Within PBEsol ΔSCF on r2SCAN+rVV10 geometries, a surface Rh atom (bonded to 9 Rh, and to C and S of the adsorbate; 0.2 Å above the adsorbate-free surface's top heavy atom) beside reacted thiophene (rearranged) on adsorbate-free Rh(111) (surface coverage 1.01 nm⁻²) (remark: its lab check passed, but had no case like this; other products may be lower) is found to have a Rh 3d5/2 core-level binding energy (CLBE, Fermi-level reference, aligned to one measured peak) of 307.37 eV and a Rh 3d5/2 BE shift from the substrate signal of 0.15 eV.